Simulation summary

Calculations on the reaction Ir(EtCp)(CO)* → Ir(CO)* + (EtCp)* on Ir(111) with harmonic transition-state theory on RPBE//rev-vdW-DF2 yield a log10 of the forward rate constant in s⁻¹ (200 °C) of 0.0, a log10 of the forward rate constant in s⁻¹ (300 °C) of 2.1, a log10 of the forward rate constant in s⁻¹ (400 °C) of 3.5 and a log10 of the backward rate constant in s⁻¹ (300 °C, per site at unit coverages) of 8.4.

Calculations on the O-transfer step from adsorbed CF<sub>3</sub>C(O)O to the Ru(0001) surface, CF<sub>3</sub>C(O)O* → CF<sub>3</sub>CO* + O* with harmonic transition-state theory on r²SCAN+rVV10//rev-vdW-DF2 (remark: the same calculation in rev-vdW-DF2 missed its lab check on barriers) yield a log10 of the forward rate constant in s⁻¹ (200 °C) of 5.7, a log10 of the forward rate constant in s⁻¹ (300 °C) of 6.9, a log10 of the forward rate constant in s⁻¹ (400 °C) of 7.7 and a log10 of the backward rate constant in s⁻¹ (300 °C, per site at unit coverages) of 1.9.